Calculated properties

DFT (r2SCAN) predicts that Rh2Pt3 (I4/mmm) (remark: metallic, and in good metals electrons carry most of the heat) has a bulk-to-shear modulus ratio of 2.52, a longitudinal speed of sound of 4.74 km s⁻¹, a S-wave velocity VS of 2.41 km s⁻¹, a vm of 2.70 km s⁻¹, a θD of 328 K and a minimal lattice thermal conductivity (k_min) of 0.89 W m-1 K-1.
r2SCAN+rVV10 gives W3MoSe2S6 (P3m1, #156) an energy separation ΔE to the next valence band of 0.08 eV.
r2SCAN shifted to the HSE06 gap+SOC gives RaTl2Po2 (R-3m, #166) a refractive index perpendicular to the c axis at 589 nm of 3.99 and a refractive index for 589 nm light polarised parallel to the c-axis of 4.05.
DFT (r2SCAN) predicts that Ca2CoRh2 (Immm, #71) has a formation energy per atom of -0.28 eV atom⁻¹.
DFT (r2SCAN) gives Ni4ZnAl5 (P4/mmm, #123) an interband ε2 at 3 eV of 12 and an interband ε2 at 5 eV of 8.6.
hybrid DFT (HSE06) predicts that Pr4O4(PO4)Cl (Pmn21, #31) (remark: 4f levels left out) has a calculated smallest direct band-gap energy Eg,dir of 6.14 eV.
r2SCAN+SOC gives NaBH4 (P42/nmc) a valence-band spin-splitting energy of 0.00 meV, an α (VB spin splitting) of 0.00 eV Å, a conduction-band spin splitting of 0.00 meV and a conduction-band spin-splitting constant α of 0.00 eV Å.
r2SCAN+U predicts that TlBaSrYCu2O7 (Pm) has an absolute local spin moment on Cu including SOC of 0.58 Bohr magnetons.